SrCo2P2 [P3221, #154]; SevenNet-l3i5 (machine-learned potential) (remark: without LO-TO splitting); highest phonon wavenumber at q = 0 (without LO–TO splitting) 387 cm⁻¹
MgScSi2 [P4/mmm, #123]; DFT (r2SCAN); lowest zone-center optical phonon frequency (negative if imaginary) 132.0 cm⁻¹